{"compound": "hafnium platinum sulfide (HfPt₂S₆)", "space_group": "C2/m, No. 12", "method": "PBE+D3(BJ)", "remark": "without LO-TO splitting", "ω_max(Γ) [cm^-1]": 343}
{"compound": "TiGeSi₄N₈", "space_group": "I4̄, No. 82", "method": "GFN1-xTB (tight binding)", "minimum optical phonon frequency ω_min at the Γ point (imaginary modes negative) [cm^-1]": 165.3}
{"compound": "CeRhIn₅ intermetallic", "space_group": "P4/mmm, No. 123", "system": "-1.2% biaxial strain in the (001) plane", "method": "DFT (PBE)", "cell volume per atom [A^3/atom]": 23.7}
{"compound": "PbSi₄C₃Ge₂", "space_group": "R3m, No. 160", "system": "at 2 GPa", "method": "DFT (r2SCAN)", "density of states N(E) averaged over approximately EF ± 0.2 eV [states/eV per atom]": 0.143}
{"compound": "Hg₂SSe", "space_group": "P3m1, No. 156", "system": "+2% uniaxial strain along [0001], other dimensions held", "method": "vdW-DF", "minimum optical phonon frequency ω_min at the Γ point (imaginary modes negative) [cm^-1]": 23.05}
{"compound": "HfTiSi4", "space_group": "F222", "system": "at 5 GPa", "method": "DFT (PBEsol)", "calculated band gap Eg [eV]": 0.00}
{"compound": "Al₅P₃Sb₂", "space_group": "R3m, No. 160", "method": "DFT (r2SCAN)", "me* [mₑ]": 0.36}
{"compound": "indium aluminum nitride (In₅AlN₆)", "space_group": "R3, No. 146", "method": "DFT (PBEsol)", "remark": "doubtful: the gap is so narrow that the bands may be inverted", "hole eff. mass (directional harmonic avg.) [mₑ]": 0.139}
{"compound": "lithium molybdenum nitride (LiMoN₂)", "space_group": "R3m, No. 160", "method": "DFT (PBEsol)", "density of states N(E) averaged over approximately EF ± 0.2 eV [states/eV per atom]": 0.633, "average Fermi velocity [10⁵ m/s]": 2.977}
{"compound": "tantalum carbide (Ta₃C₂)", "space_group": "R3m, No. 160", "method": "DFT-LDA", "calculated band gap Eg [eV]": 0.00}
{"compound": "Ti₄Rh₅Ni intermetallic", "space_group": "P4/mmm, No. 123", "method": "DFT (r2SCAN)", "cell volume per atom [A^3/atom]": 14.2}
{"compound": "tantalum niobium nitride (TaNbN₂)", "space_group": "P6̄m2, No. 187", "method": "LAK", "remark": "doubtful: it includes the strain energy of another functional's geometry", "heat of formation [eV/atom]": -1.12}
{"compound": "cesium rubidium calcium chloride (CsRbCa₂Cl₆)", "space_group": "P4/mmm, No. 123", "method": "HSE06@PBE", "calculated band gap Eg [eV]": 6.59}
{"compound": "Hg₂Zn₅S₆Te", "space_group": "R3m, No. 160", "system": "+2% biaxial strain in the (0001) plane, other dimensions held", "method": "SevenNet-l3i5 (machine-learned potential)", "E_strained − E_unstrained [meV/atom]": 7.049, "mean in-plane normal stress in the tension-positive convention [GPa]": 2.307}
{"compound": "Cu2NiSe3", "space_group": "P-6m2", "method": "hybrid DFT (HSE06)", "largest local magnetic moment (spin contribution) [Bohr magnetons]": 1.399}
{"compound": "MnFePd3Ni3", "space_group": "P4mm", "system": "-1.5% biaxial strain in the (001) plane", "method": "r2SCAN+rVV10", "density of states N(E) averaged over approximately EF ± 0.2 eV [states/eV per atom]": 0.503, "degree of spin polarisation around EF [%]": -43.63, "largest local magnetic moment (spin contribution) [Bohr magnetons]": 3.934}